Computed values

Within ωB97M-V/SMD//B3LYP-D4 with no outer waters, aqueous-phase [Mn(C2H4NO2)(OH)(H2O)3] (distorted octahedral, sextet, ligand bound by 1 amine N and 1 carboxyl O; ligand, in any protonation state: glycinate) is found to have an IAO charge on Mn of 1.41 e, a q_IAO(glycinate) of -0.79 e, an intrinsic atomic orbital (IAO) charge of the hydroxo ligand of -0.81 e, an average H2O ligand charge (IAO) of 0.07 e, a maximum hydrogen IAO charge of 0.428 e and an atomic spin population of manganese of 4.78.